First-principles data

Compound & Space group & Case & Method & Remark & Conduction band minimum below the vacuum level [eV] \\
\hline
LiAlH$_{4}$ (lithium alanate) & P$\bar{4}$3m & (110) face, 11.3 Å thin film & r2SCAN & - & 3.12 \\
1T-hafnium(IV) selenide & - & sheet, layer count 3 & PBE0@PBE & - & 4.44 \\
CdPbSTe & R3m & (11$\bar{2}$0) face, 4.2 Å thin film & HSE06@PBE & - & 3.18 \\
ordered W$_{0.5}$Mo$_{0.5}$Se$_{2}$ & - & sheet & HSE06 & doubtful: the step to a band edge, which was taken from another method's bands, may not hold here & 5.06 \\